Computed values

Q: What does RPBE at r2SCAN's lattice give for a B substitutional on Al complexed with a S substitutional on N in wurtzite AlN (Cs geometry, charge q = -1)?
A: The average B–N bond length (3 bonds of the defect B, 72-site supercell, single k-point) is 1.673 angstrom.